{"compound": "Hf4MoPd3", "space_group": "P4/mmm", "system": "(110) surface, 11.5 Å film", "method": "r2SCAN+SOC", "remark": "doubtful: it includes the strain energy of another functional's geometry", "surface energy per unit area [J m⁻²]": 1.8}
{"compound": "Ti2As", "space_group": "P31m", "system": "Sc substituting for Ti (12-fold site), 1 in 18", "method": "r2SCAN", "substitutional energy [eV]": 0.0}
{"compound": "Co1 Cu1 Ru1(10-10)", "space_group": "P-3m1", "system": "8.9 Å thick layer", "method": "r2SCAN", "remark": "doubtful", "workfunction [eV]": 4.6}
{"compound": "S1 Sn5 Te4(11-20)", "space_group": "R-3m", "system": "6.6 Å thick layer", "method": "LDA", "computed minimum direct band gap [eV]": 0.364}
{"compound": "Al1 Nb2 Ta1(110)", "space_group": "P4/mmm", "system": "9.5 Å thick layer", "method": "r2SCAN", "surface energy per unit area [J m⁻²]": 2.3}
{"compound": "Ag1 Cu2(110)", "space_group": "I4/mmm", "system": "9.6 Å thick layer", "method": "PBEsol", "workfunction [eV]": 4.5}
{"compound": "Ge1 O8 Si1 Sn2(010)", "space_group": "Imm2", "system": "9.7 Å thick layer", "method": "PBEsol", "CBM depth below vacuum [eV]": 6.3}
{"compound": "Al2 O6 W1", "space_group": "P-31m", "method": "r2SCAN", "electron effective mass m* [m_e]": 1.73}
{"compound": "Ta2GaC MAX phase", "space_group": "P63/mmc", "system": "Mn substituting for Ta, 1 in 16", "method": "HSE06", "substitutional energy [eV]": 1.5}
{"compound": "Cl1 Gd1 H2 O2", "space_group": "P2₁/m", "system": "neutral point defect V(H) (site 2 of 2), 24 atoms per supercell", "method": "MS0", "remark": "doubtful", "computed widest gap in the density of states around EF [eV]": 2.925, "computed E_LUMO − E_HOMO [eV]": 1.368}
{"compound": "BiO2", "space_group": "C2/c", "system": "P substituting for Bi (6-fold site), 1 in 12", "method": "r2SCAN", "unit-cell parameter a [angstrom]": 12.23, "cell length b [angstrom]": 5.001, "c-axis lattice parameter [angstrom]": 5.569, "avg. dopant–NN distance (6 neighbors) [angstrom]": 1.754, "lattice volume change on a per-atom basis [%]": -4.332}
{"compound": "ZrTi5N6", "space_group": "P4/mmm", "system": "neutral N interstitial, 48-atom cell", "method": "r2SCAN", "electronic DOS in a window of about ±0.4 eV centered on the Fermi energy [states/eV per atom]": 0.386}
{"compound": "Ag1 Al1 Hf1 Pd1(110)", "space_group": "F-43m", "system": "6.8 Å thick layer", "method": "r2SCAN+D3(BJ)-ATM+SOC", "remark": "doubtful: it includes the strain energy of another functional's geometry", "surface energy per unit area [J m⁻²]": 1.7}
{"compound": "Os1 Sb1 Ta1(110)", "space_group": "F-43m", "system": "13.1 Å thick layer", "method": "PBEsol", "remark": "doubtful", "workfunction [eV]": 4.3}
{"compound": "MgSc2Hf", "space_group": "R-3m", "system": "(10-10) surface, 4.6 Å film", "method": "r2SCAN+SOC", "remark": "doubtful: it includes the strain energy of another functional's geometry", "surface energy per unit area [J m⁻²]": 1.4}
{"compound": "Cu2 Rh1 Se4", "space_group": "P2/m", "system": "neutral point defect Nᵢ, 28-atom cell, chemical potentials of the pure elements", "method": "PBEsol", "ΔEf [eV]": 2.5}
{"compound": "Cl2 Cs2 F4 Hf1", "space_group": "C2/m", "system": "point defect S(Cl), 1 in every 8 substituted", "method": "r2SCAN+D3(BJ)-ATM", "remark": "doubtful: it relaxed to a cell whose proportions differ from the given one's by over 8%", "total spin magnetic moment of the cell [μ_B]": 1, "largest on-site spin moment [μ_B]": 0.712}
{"compound": "cobalt metal", "system": "(0001) thin film, ~10 Å thick, outermost Co replaced by Ir", "method": "LDA", "total magnetic moment per atom [μB per atom]": 1.0}
{"compound": "Al5 Ga1 P6 Si6", "space_group": "Cm", "method": "r2SCAN+D4", "formation enthalpy [eV/atom]": -0.4}
{"compound": "Sm2MnNiO6", "space_group": "P21/c", "system": "neutral Ni-on-Mn antisite, 40-atom cell", "method": "PBEsol", "avg. 1NN radial relaxation around the defect (+ outward, − inward) [angstrom]": 0.028, "largest displacement magnitude among host-lattice atoms [angstrom]": 0.042}
{"compound": "Se5 Te1 Zn6", "space_group": "P31m", "method": "PBEsol+D3", "electron effective mass m* [m_e]": 0.09}
{"compound": "Rh3 Sn1(100)", "space_group": "I4/mmm", "system": "5.9 Å thick layer", "method": "r2SCAN+rVV10", "remark": "doubtful: it includes the strain energy of another functional's geometry", "surface energy per unit area [J m⁻²]": 2.2}
{"compound": "Se8 Sn1 Ti2 Zr1", "system": "neutral point defect V(Ti) in a sheet, 24 atoms per supercell", "method": "HSEsol", "IP [eV]": 6.3}
{"compound": "SrCeN2", "space_group": "R-3m", "system": "neutral Sr vacancy, 28-atom cell", "method": "PBEsol", "avg. 1NN radial relaxation around the defect (+ outward, − inward) [angstrom]": 0.217, "largest displacement magnitude among host-lattice atoms [angstrom]": 0.226}